[r2SCAN with HSE06 band edges] scheelite-type YVO4 in I41/a, interstitial V: no-phonon line energy for hole trapping by the defect in charge state +2 = 2.27 eV, structural relaxation energy after a defect of charge +2 captures a hole = 0.75 eV, average vibrational quantum for hole capture by a center of charge +2 = 66 meV, lower bound on the HR factor for hole capture at charge +2 = 11.3, crossing-point barrier for nonradiative multiphonon hole capture by the center in charge state +2 = 0.77 eV, peak photon energy emitted if hole capture by the +2 charge state is radiative = 1.52 eV